| formula | space group | case | functional | density of states within about 0.4 eV of the Fermi level [states/eV per atom] | spin polarisation near the Fermi level [%] | largest spin moment on one atom [μB] |
|---|---|---|---|---|---|---|
| MnAl (manganese aluminum) | #221 | point defect Zn_Al, site fraction 1/16 | r2SCAN meta-GGA | 0.505 | -36.76 | 3.424 |